First-principles data

Q: What does a mean-field microkinetic model on RPBE//rev-vdW-DF2 (worse than guessing on published processes) give for the thermal ALD recipe for CoSi₂ on silicon-terminated CoSi₂(111) with Co(iPr-dad)2 dosed before SiH₃Cl (doses: 10 Pa for 2 s then 100 Pa for 10 s, with 5 s purges, iPr-dad: 1,4-diisopropyl-1,4-diazabutadiene) (remark: this model missed its lab check; growth from the precursor alone may be false; the model has no sink for the precursor's carbon, so any that stays limits growth; no growth of CoSi2; that may be false, as this functional puts deposition too far uphill; not yet steady)?
A: The net per-cycle Co growth at 300 °C is 0.00 atoms/nm² and the net per-cycle Si growth at 300 °C is 0.029 atoms/nm².